crystal; symmetry; case; method; remark; result
TiSi2C3; I-4m2, tetragonal; -; DFT-PBEsol; doubtful; mean electron effective mass 0.30 electron masses
Mo3Al5; P4/mmm, tetragonal; lattice fixed to that of Nb3Al5; DFT (LDA); -; density of states within about 0.2 eV of the Fermi level 0.883 states/eV per atom